DFT results

Within r2SCAN, Al3SnO6 (space group R-3) is found to have a density of 4.64 g/cm³, an energy above competing phases of 437 meV/atom and a cohesive energy of 5.57 eV/atom.